## α-cristobalite SiO$_2$(101) with a single-silanol surface concentration of 4.9 × 10¹⁴ cm⁻², reaction O-WF5* + glycol → O-WF4(OCH2CH2OH)* + HF (co-reactant's ligand exchange; following O-H* + WF6 → O-WF5* + HF; the grafted W is bonded to one O of the surface), simulation box cross-sectional area: 1.63 nm2
r²SCAN+rVV10 results
slab HOMO energy vs. vacuum after reaction (any gas-phase product removed): -7.82 eV
E$_{LUMO}$ of the reacted slab vs. vacuum (any gas-phase product removed): -4.12 eV
change in outward dipole moment per cell from the pre-reaction to the post-reaction surface (any gaseous product removed): 0.53 e Å

## otherwise clean Si(001)-2×1, with its top layer of Ge, reaction CH2CH(CH3)2* → H* + CH2C(CH3)2(g) (β-hydride elimination; the group's β H atom goes to a surface Ge atom that is two bonds from its site) at the two atoms of one dimer (Ge-CH2CH(CH3)2 and Ge-H), 2.36 nm² cell
r²SCAN+rVV10 results
remark: a state with two lone dangling bonds may have a lower, spin-polarized form; its k-points omit Γ, so the gap may be too wide
slab HOMO energy vs. vacuum after reaction (any gas-phase product removed): -5.24 eV
E$_{LUMO}$ of the reacted slab vs. vacuum (any gas-phase product removed): -4.42 eV

## Si(100)-(2×1), with one H on each dimer atom, reaction Si-H* + Ti(C5Me5)(OMe)3 → Si-Ti(C5Me5)(OMe)2* + MeOH (ligand exchange on a hydrogen-ended surface), 1.18 nm² cell
r²SCAN+rVV10 results
remark: its k-points omit Γ, so the gap may be too wide
ε$_{HOMO}$ of the starting slab relative to the vacuum level: -5.26 eV
vacuum-aligned lowest empty level of the slab before the surface reaction: -3.56 eV
slab HOMO energy vs. vacuum after reaction (any gas-phase product removed): -4.00 eV
E$_{LUMO}$ of the reacted slab vs. vacuum (any gas-phase product removed): -2.32 eV

## amorphous Si3N4 with 4.3 NH2 and 4.3 NH per nm², reaction N-H* + InMe3 → N-InMe2* + CH4 (first ligand exchange), simulation box cross-sectional area: 1.16 nm2
r²SCAN+rVV10 results
remark: one patch of a glass that a learned potential made
ε$_{HOMO}$ of the starting slab relative to the vacuum level: -4.51 eV
vacuum-aligned lowest empty level of the slab before the surface reaction: -0.78 eV
μ$_z$(TS) − μ$_z$(initial surface) per cell with z pointing out of the surface: -0.37 e Å
Hirshfeld net atomic charge of the reacting nitrogen in the activated complex: -0.34 e